Simulation summary

crystal, space group, case, functional, quadrupolar coupling constant C_Q for nitrogen-14 [MHz], integrated spin magnetization in the atom's Voronoi volume [electrons]
beta-Si3N4, P6_3/m, "Hf_{Si} center, charge -1, spin 1/2, about Cs symmetry, nucleus: N with 3 Si at 1.72 to 1.76 Å, 3.19 Å from the atom with the most spin", r2SCAN on HSE06 geometries, -1.99, 0.066